Formula & Space group & System & Method & Result \\
\hline
In4SeS & C2/m & - & PBEsol & density of states within about 0.4 eV of the Fermi level 0.293 states/eV per atom \\
strontium iridium gallium oxide (SrIrGaO6) & P312 & Zn_{Ga} center, 1 of 6 replaced & r²SCAN & density of states within about 0.4 eV of the Fermi level 0.623 states/eV per atom \\
Ti4ZnGa11 & P4mm & Nb substituting for Ti (site 3 of 4), 12.5% Nb & r²SCAN & density of states within about 0.4 eV of the Fermi level 0.281 states/eV per atom \\
Fe3PtNi8 & P2/m & neutral Ni vacancy (site 1 of 5), 24-atom cell & PBEsol & density of states within about 0.4 eV of the Fermi level 0.860 states/eV per atom; spin polarisation near the Fermi level -53.14 %; net spin moment of the cell 27.8 μB; largest spin moment on one atom 2.989 μB \\
intermetallic TiNb14Al & P4/mmm & neutral V_{Nb} center (site 3 of 5), 32-atom supercell & rev-vdW-DF2 & density of states within about 0.4 eV of the Fermi level 1.231 states/eV per atom \\
lanthanum copper oxide (LaCu2O4) & I4_1/a & - & HSE06 & density of states within about 0.4 eV of the Fermi level 0.120 states/eV per atom; spin polarisation near the Fermi level 100 %; largest spin moment on one atom 0.480 μB \\
Ni4SnGeS8 & F-43m & - & OFR2 & density of states within about 0.4 eV of the Fermi level 0.731 states/eV per atom \\
CrWN2 & Cm & Mo substituting for Cr, 1 in 8 & PBEsol & density of states within about 0.4 eV of the Fermi level 0.498 states/eV per atom; spin polarisation near the Fermi level 5.13 %; net spin moment of the cell 1.718 μB; largest spin moment on one atom 2.175 μB \\
Rh2SrSiAs & I4mm & neutral V_{Si} center, 25-atom supercell & HSE06 & density of states within about 0.4 eV of the Fermi level 0.312 states/eV per atom \\
ordered Ba0.875Ca0.125 & Fm-3m & La_{Ca} center, 1 of 4 replaced & PBEsol & density of states within about 0.4 eV of the Fermi level 1.691 states/eV per atom \\
copper oxide (Cu2O3) & Cmmm & Zn_{Cu} center (site 2 of 3), 1 of 12 replaced & BLYP & density of states within about 0.4 eV of the Fermi level 0.669 states/eV per atom; spin polarisation near the Fermi level -0.67 %; net spin moment of the cell 0.444 μB; largest spin moment on one atom 0.028 μB \\
MoSi2-type Au2Al & I4/mmm & Pt substituting for Al, 1 in 9 & LDA & density of states within about 0.4 eV of the Fermi level 0.279 states/eV per atom \\
iron silicide (FeSi2) & P4/mmm & Sb_{Si} center, 1 of 36 replaced & HSEsol & density of states within about 0.4 eV of the Fermi level 0.279 states/eV per atom \\
intermetallic ScNi2Al3 & P6_3/mmc & - & AM05 & density of states within about 0.4 eV of the Fermi level 0.429 states/eV per atom \\
strontium ruthenium iron oxide (Sr4RuFeO8) & Cmmm & - & AM05+U & density of states within about 0.4 eV of the Fermi level 0.249 states/eV per atom; spin polarisation near the Fermi level 73.92 %; largest spin moment on one atom 4.227 μB \\
Pt2Ge & I4/mmm & neutral O interstitial, 24-atom cell & HSE06 & density of states within about 0.4 eV of the Fermi level 0.217 states/eV per atom \\
4H-Ag & P6_3/mmc & - & r²SCAN & density of states within about 0.4 eV of the Fermi level 0.261 states/eV per atom \\
strontium nickel germanide (Sr2NiGe) & R3m & Al_{Ge} center, 1 of 7 replaced & HSE03 & density of states within about 0.4 eV of the Fermi level 0.674 states/eV per atom \\
titanium selenide (Ti5Se4) & I4/m & Na_{Ti} center (7-fold site), Na doping level: 6.67% & PBEsol & density of states within about 0.4 eV of the Fermi level 0.772 states/eV per atom \\
Zr2V3Ir & P63/mmc & - & MS-B86bl & density of states within about 0.4 eV of the Fermi level 1.004 states/eV per atom \\
intermetallic La6IrCoPt2 & R3 & Sr_{La} center (site 2 of 2), 1 of 24 replaced & HSE12s & density of states within about 0.4 eV of the Fermi level 0.641 states/eV per atom \\
Pd5Ag7Sn3Sb & Pm & Zn substituting for Ag (site 6 of 7), 1 in 14 & r²SCAN & density of states within about 0.4 eV of the Fermi level 0.361 states/eV per atom \\
tantalum manganese silicide (Ta2Mn3Si) & P6_3/mmc & - & HISS & density of states within about 0.4 eV of the Fermi level 0.367 states/eV per atom; spin polarisation near the Fermi level -16.30 %; largest spin moment on one atom 2.839 μB \\
calcium carbide (CaC6) & P6_3/mmc & La_{Ca} center, 1 of 8 replaced & optB86b-vdW & density of states within about 0.4 eV of the Fermi level 0.213 states/eV per atom \\